LDA predicts that TaPt5 (C2/m, monoclinic) has a density of electronic states g(E) within roughly 0.2 eV on either side of the Fermi level of 0.677 states/eV per atom.
HSE06 gives HfAuAl (P63/mmc, hexagonal) a density of electronic states g(E) within roughly 0.2 eV on either side of the Fermi level of 0.418 states/eV per atom, a shear modulus (VRH average) of 74.89 GPa, a Hill Young's modulus EH of 191.3 GPa, an elastic constant C11 of 262.5 GPa, an elastic constant C12 of 93.46 GPa and an elastic constant C13 of 104.7 GPa.
HSE06 predicts that ZrWAg (P4/nmm) has a density of electronic states g(E) within roughly 0.2 eV on either side of the Fermi level of 0.398 states/eV per atom.
MVS gives ZrAlSe (P4/nmm, tetragonal) (in the unit cell of ZrGaSe) a density of electronic states g(E) within roughly 0.2 eV on either side of the Fermi level of 0.456 states/eV per atom.